DFT results

According to HSE06 (partly with r2SCAN force constants) + T-matrix and Boltzmann transport, Cd on Si's site in 3C-SiC [F-43m] (charge -2, no free-carrier scattering, 1e20 defects/cm³, 300 K, relaxation-time approximation) (remark: the same calculation in r2SCAN missed its lab check on dopants that give free carriers; the defect's scattering is probably a little low; may not be converged in the phonon mesh; from a small supercell, whose images affect the defect strongly) has a cut-off frequency below which phonon modes account for 50% of the lattice heat conduction of 2.8 THz and a MFP below which phonons contribute 50% of the lattice thermal conductivity of 430 nm.